First-principles data

HfZr2Pd (P4/mmm, tetragonal), neutral palladium antisite on the zirconium site, calculated in a cell of 32 atoms by r2SCAN => mean outward displacement of first-shell atoms from the defect site -0.011 Å, maximum change in position of a host atom 0.096 Å
ordered Ga0.75Al0.25As (P3m1, trigonal), neutral arsenic antisite on the gallium site (site 2 of 6), calculated in a cell of 48 atoms by r2SCAN => mean outward displacement of first-shell atoms from the defect site 0.145 Å, maximum change in position of a host atom 0.167 Å
HfPt2O6 (P-31m, trigonal), neutral vacancy on the oxygen sublattice, calculated in a cell of 27 atoms by r2SCAN => mean outward displacement of first-shell atoms from the defect site -0.009 Å, maximum change in position of a host atom 0.178 Å
Mg14CuAl (P-6m2, hexagonal), neutral aluminum antisite on the magnesium site (next to 2 Cu and 10 Mg), calculated in a cell of 48 atoms by r2SCAN => mean outward displacement of first-shell atoms from the defect site -0.122 Å
Ge6S3SeTe2 (Pm, monoclinic), neutral vacancy on the tellurium sublattice (site 2 of 2), calculated in a cell of 24 atoms by PBEsol => mean outward displacement of first-shell atoms from the defect site -0.271 Å, maximum change in position of a host atom 1.480 Å
Ba2SrAl2As4 (P-1), neutral Al vacancy, 36-atom cell by r2SCAN => mean outward displacement of first-shell atoms from the defect site 0.341 Å, maximum change in position of a host atom 0.882 Å
Nb8RuAl3C4 (Imm2), neutral C vacancy (site 2 of 2), 32-atom cell by r2SCAN => mean outward displacement of first-shell atoms from the defect site 0.006 Å, maximum change in position of a host atom 0.096 Å
zinc-blende GaSb (F-43m, cubic), neutral gallium antisite on the antimony site, calculated in a cell of 32 atoms by r2SCAN => mean outward displacement of first-shell atoms from the defect site -0.203 Å, maximum change in position of a host atom 0.203 Å
Cs2Ca2PAs (P4mm), neutral Cs vacancy (next to 4 As, 4 Ca, 4 Cs and 2 P), 48-atom cell by r2SCAN => mean outward displacement of first-shell atoms from the defect site -0.088 Å, maximum change in position of a host atom 0.344 Å
Sc4AgGa2Al (R-3m, rhombohedral), neutral vacancy on the silver sublattice, calculated in a cell of 32 atoms by r2SCAN => mean outward displacement of first-shell atoms from the defect site -0.086 Å, maximum change in position of a host atom 0.100 Å
FePdNi6 (P-6m2, hexagonal), neutral vacancy on the nickel sublattice (site 2 of 2), calculated in a cell of 24 atoms by PBEsol => mean outward displacement of first-shell atoms from the defect site -0.019 Å, maximum change in position of a host atom 0.102 Å
Hf4SnSe10 (C2/m, monoclinic), neutral vacancy on the selenium sublattice (site 2 of 5), calculated in a cell of 30 atoms by r²SCAN+D3(BJ) => mean outward displacement of first-shell atoms from the defect site 0.367 Å, maximum change in position of a host atom 0.529 Å
Zr4GaSi (I422, tetragonal), neutral vacancy on the silicon sublattice, calculated in a cell of 24 atoms by r2SCAN => mean outward displacement of first-shell atoms from the defect site 0.017 Å, maximum change in position of a host atom 0.040 Å
AgSbTe2 (P-3m1, trigonal), neutral vacancy on the tellurium sublattice (next to 6 Sb), calculated in a cell of 36 atoms by r2SCAN => mean outward displacement of first-shell atoms from the defect site -0.641 Å, maximum change in position of a host atom 2.982 Å
TiCuSb (I4/mmm, tetragonal), neutral vacancy on the copper sublattice, calculated in a cell of 30 atoms by r2SCAN => mean outward displacement of first-shell atoms from the defect site 0.004 Å, maximum change in position of a host atom 0.111 Å
MgRuIrSn (F-43m), neutral Ru-on-Mg antisite, 32-atom cell by r2SCAN => mean outward displacement of first-shell atoms from the defect site -0.046 Å, maximum change in position of a host atom 0.082 Å